First-principles data

According to DFT-PBEsol, the (11-20) surface plane of titanium niobium nitride TiNbN2 (space group P-6m2) (film thickness 4.4 Å) has a N(E) within ~0.2 eV of E_F of 0.578 states/eV per atom.

At the DFT-PBE level, a (001)-oriented tetragonal WSi2 surface (film thickness 15.6 Å) shows a N(E) within ~0.2 eV of E_F of 0.355 states/eV per atom.

According to DFT-PBEsol, a (0001)-oriented ordered Hf0.25Ti0.75 surface (space group P63/mmc) (film thickness 4.7 Å) has a N(E) within ~0.2 eV of E_F of 1.563 states/eV per atom.

According to MS2, CeRh2P2 (space group P4/nmm) has a N(E) within ~0.2 eV of E_F of 0.749 states/eV per atom.